Within r2SCAN+rVV10 on r2SCAN geometries, an Ru atom dissolved interstitially in amorphous TeO2 (mean over cells' lowest sites) (remark: not checked against measurements; a learned potential made the glass) is found to have an E(+4/+3) - E_VBM of 1.06 eV, an E(+3/+1) - E_VBM of 1.24 eV, an E(+1/0) - E_VBM of 1.88 eV and an E(0/-1) - E_VBM of 2.06 eV.
Within r2SCAN with HSE06 band edges, a lead-for-aluminum substitution in rhombohedral AlF3 (remark: spin-orbit coupling matters here, and is left out; the host's gap may be too narrow; this method missed its lab check) is found to have an E(+1/0) - E_VBM of 4.23 eV, an E_CBM - E(+1/0) of 6.29 eV, an E(0/-1) - E_VBM of 5.10 eV and an E_CBM - E(0/-1) of 5.42 eV.